First-principles data

Q: What does r2SCAN give for V_O with added H near the a-Hf0.5Zr0.5O2/a-SiO2 interface (depth in a-Hf0.5Zr0.5O2 = 1.2 Å, relative to interface 1) (remark: one site in one model; the passivant doesn't stay bonded at the defect; includes a wider rearrangement of the stack; the same calculation in HSE06 missed its lab check)?
A: The (+3/+1) charge transition level above the a-Hf0.5Zr0.5O2 VBM is 2.36 eV.